Q: What does B3LYP-D4/C-PCM give for the fourth transition state in the aqueous cleavage of the Si-H bond of Si(NH2)3-H (a cluster model of hydrogen-rich nitride or polysilazane) by water (3 further explicit waters, in pure water, associative path; at this point: H transfer)?
A: The Si-H distance (bond to the leaving group) is 3.430 Å and the magnitude of the imaginary frequency is 1284 cm-1.

Task: estimate the r²SCAN with semicore states result for an In atom (bonded to 6 O at 2.09 to 2.29 Å) in amorphous phase of In-Ga-Zn-O with 3:1:2 cation stoichiometry (defect-free, melt-quenched sample 1) (remark: such values missed their lab check, which had only other elements; a learned potential made the glass).
Answer: quadrupole coupling C_Q of ¹¹⁵In -154 MHz

Task: estimate the rev-vdW-DF2 result for C2H5 adsorbed on Ru(0001) (in-plane cell area 1.02 nm²) (remark: at best metastable in rev-vdW-DF2; a forced packing, past saturation).
Answer: mean formation energy per adsorbate (9.8 per nm², against CH4(g) and H2(g)) 1.87 eV and mean formation energy per adsorbate (10.8 per nm², against CH4(g) and H2(g)) 2.30 eV

Task: estimate the optB88-vdW//rev-vdW-DF2 result for the bond-breaking step that turns adsorbed SiHCl2 into adsorbed SiCl2 plus hydrogen adatom on Co/Si-terminated CoSi(100) (remark: not checked against measurements).
Answer: reaction energy (each species adsorbed separately) 0.25 eV

Q: What does scalar-relativistic ωB97M-V give for an isolated B⁰–Cr⁰ atom pair (lowest state found, referenced to the free atoms) (remark: not checked against measurements)?
A: The interaction energy (1.4 Å apart) is 1.312 eV, the interaction energy (1.5 Å apart) is 0.332 eV and the interaction energy (1.6 Å apart) is -0.202 eV.

Task: estimate the r²SCAN-D4//ωB97X-D3(BJ) result for the reaction NH2F(g) + e⁻ → NHF(g) + H⁻(g) (remark: not checked against measurements).
Answer: thermochemical threshold energy at 0 K 2.92 eV

Q: What does LAK on r²SCAN geometries give for a Ga atom (bonded to 4 O; 3.21 Å from the defect) at an O vacancy (charge +2; the missing O was bonded to 1 Ga and 3 Zn; nearest metals Ga at 2.1 Å, Zn at 2.2 Å, Zn at 2.2 Å, Zn at 2.2 Å and Ga at 3.0 Å) in amorphous Ga-Zn oxide (Ga:Zn = 1:1) (remark: such values missed their lab check; a learned potential made the glass; includes a lasting rearrangement of the glass; the sign means little, as η is near 1)?
A: The quadrupole coupling C_Q of ⁷¹Ga is -17.0 MHz.

Task: estimate the CCSD(T)//ωB97X-D3(BJ) result for the reaction CHFI2(g) → CFI2(g) + H(g) (remark: not checked against measurements).
Answer: bond dissociation energy at 0 K 4.00 eV

Task: estimate the rev-vdW-DF2//r²SCAN+rVV10 result for atomic H adsorbed on a free monolayer of h-BN (surface coverage 0.74 /nm²) (remark: not checked against measurements).
Answer: adsorption energy (negative if bound) -0.07 eV and adsorption energy (against half a free H2 molecule) 2.36 eV

Q: What does r²SCAN+rVV10 give for a gain peak (mostly the antisymmetric deformation of CH3 bonded to Si) in the infrared difference spectrum (after less before, reacting groups only, field normal to the surface, 20 cm-1 line width) of the step O-H* + SiMe3(NMe2) → O-SiMe3* + HNMe2 on Ge(100)-2×1 saturated with one OH and one H per dimer (OH groups aligned on one side of the row) (in-plane cell area of 1.3 nm²) (remark: not checked against measurements; this method's intensities are noisy on Si and Ge, and weak ones by twofold or more; the product may have lower forms)?
A: The infrared intensity gained (per cell, as that of one line of the same height) is 2.8 km/mol.

Q: What does r²SCAN+rVV10 give for tetragonal (P4mm) PbZr0.5Ti0.5O3(001) sandwiched between MoO2-terminated SrMoO3(001) electrodes under short-circuit conditions (17 cation planes thick, ending in PbO, ordered alloy, cubic perovskite SrMoO3 strained to fit the film, abrupt single-domain model, at the interface that the polarization points away from) (remark: not checked against measurements)?
A: The distance from the film's outermost cations to the electrode's first plane is 2.38 Å, the buckling of the electrode's first plane is 0.13 Å, the Bader charge of the nearer half of the electrode is 0.79 e/nm², the mean Bader charge of the film's outermost O is -1.14 e and the greatest height of the film's O beyond its outermost cations is 0.42 Å.

Q: What does r²SCAN+rVV10 give for tricarbonyl(2,3-dimethylbutadiene)ruthenium adsorbed on hydroxylated monoclinic HfO2(-111), with 2.3 terminal OH and 2.3 bridging OH per nm² (molecularly adsorbed at 0.76 per nm²) (remark: not checked against measurements)?
A: The adsorption energy (negative if bound) is -1.13 eV.

Q: What does PBEsol ΔSCF on r²SCAN+rVV10 geometries give for a Ru atom (in HRu; bonded to H, and to 3 O of the surface) of the adsorbed product of the step O-Ru(C5H5)* + H2 → O-RuH* + CpH (earlier: RuCp2 binds at O-H and loses Cp as CpH) on α-cristobalite SiO2(101) with 4.9 single silanols per nm² (coverage 0.61 per nm²) (remark: not checked against measurements; the product may have lower forms; about the mean of a spin-split line; less sure for a transition metal in a compound)?
A: The core-level Ru 3d5/2 binding-energy shift (relative to Ru bonded to 10 C in gaseous RuCp2) is 0.30 eV.

Q: What does LAK on r²SCAN geometries give for Sc-doped InGaZnO4 (R3m, 6.25% of In sites, 7.7×10²⁰ cm⁻³) (non-SOC calculation, crystal with distinct Ga and Zn layers, ordered array of charge-neutral dopants, undoped lattice constants from r2SCAN) (remark: not checked against measurements)?
A: The number of free carriers per dopant in the host's bands is 0.00.

Q: What does RPBE//rev-vdW-DF2 give for MoN(CO)2 on Mo/N-terminated β-Mo2N(001) (remark: the same calculation in rev-vdW-DF2 missed its lab check; some starts fell apart, so it may be short-lived)?
A: The formation energy (against Mo(s), CH4(g), H2O(g), NH3(g) and H2(g)) is 4.17 eV.

Q: What does rev-vdW-DF2//r²SCAN+rVV10 give for AlMe2(OiPr) adsorbed on bare AlN(10-10) (molecularly adsorbed at 0.59 per nm²) (remark: not checked against measurements; counts from the monomer, though the vapour can be largely dimers; at best metastable, as a reacted form is lower in r2SCAN+rVV10)?
A: The adsorption energy (negative if bound) is -3.72 eV.